DFT results

compound  symmetry  case  functional  atomic volume [Å³/atom]
LiCaYF₆  #143  -  HISS  11.4
W₃Mo₆MnCr₂  #44  -  MACE-MPA-0 (machine-learned potential)  14.8
BFCl2  Cmcm  at 6 GPa  optB88-vdW  16.1
CsPN₂  #227  -  SCAN  13.7